We ran PET-OMAD-S+D3(BJ) (machine-learned potential) on Hg7S6Se (No. 160) and found that its incompressibility is 62 GPa. We ran r2SCAN+rVV10 on ordered WTe1.5Se0.5 (No. 8) and found that its average electron effective mass is 0.49 m_e. When CsSe4TlY2 (No. 187) (-1% uniaxial strain along [0001]) is calculated with MS-B86bl, the calculated direct band gap is 2.800 eV. When Nb2CrRu (Fm-3m) is calculated with r2SCAN-L (remark: doubtful), the Fermi velocity averaged over the Fermi surface is 3.646 10⁵ m/s. When O6PbSn2Sr (No. 44) is calculated with SevenNet-0+D3(BJ) (machine-learned potential), the shear modulus (VRH average) is 65.28 GPa, the modulus of elasticity (Hill average) is 171.3 GPa, the Poisson's ratio (Hill) is 0.312, the polycrystalline longitudinal sound velocity is 5.594 km/s, the polycrystalline transverse sound velocity is 2.924 km/s and the elastic-constant Debye temperature T_D is 407.4 K. We ran DFT (PBEsol) on N6NbTi4Zr (No. 156) and found that its elastic tensor component C33 is 488.9 GPa, its elastic tensor component C44 is 220.8 GPa, its Poisson's ratio (Hill) is 0.250, its polycrystalline longitudinal sound velocity is 9.129 km/s, its polycrystalline transverse sound velocity is 5.274 km/s and its elastic-constant Debye temperature T_D is 811.5 K. When ordered Mg0.75Hg0.25S (No. 215) (+1% biaxial strain in the (110) plane) is calculated with DFT (PBEsol), the total energy per atom referenced to zero strain is 1.236 meV per atom and the average of the two in-plane principal stresses (tension taken as positive) is 0.893 GPa. When KTe2Tl (No. 140) is calculated with PET-OMAD-S+D3(BJ) (machine-learned potential), the incompressibility is 24 GPa. When La6Sb2Se3S (C2) is calculated with HSEsol, the calculated energy band gap is 0.00 eV. We ran r2SCAN meta-GGA on wurtzite CdS (No. 186) (+2% uniaxial strain along [0001]) and found that its total energy per atom referenced to zero strain is 2.064 meV per atom and its longitudinal stress in uniaxial tension (+) or compression (−) is 1.332 GPa. When MoNbP4Ta2 (No. 25) is calculated with rMS-RPBEl, the mean density of states in a window of roughly ±0.2 eV centred on E_F is 0.345 states/eV per atom. When SeSnTeZn (No. 31) is calculated with rVV10, the minimum optical phonon frequency ω_min at the Γ point (imaginary modes negative) is 17.65 cm^-1. When AlCu2Se4Tl (No. 121) is calculated with PBE0, the calculated direct band gap is 1.196 eV. We ran HSE06 hybrid DFT on FeGaMnNi (No. 216) (at 10 GPa) (remark: doubtful) and found that its average volume per atom is 12.1 Å³ per atom. We ran DFT (PBEsol) on As6Hf4PbSn (No. 121) (-0.8% biaxial strain in the (100) plane) and found that its minimum optical phonon frequency ω_min at the Γ point (imaginary modes negative) is 50.84 cm^-1. We ran DFT (PBEsol) on CsZnAs (C2/m) (remark: without LO-TO splitting) and found that its ω_max(Γ) is 267 cm^-1.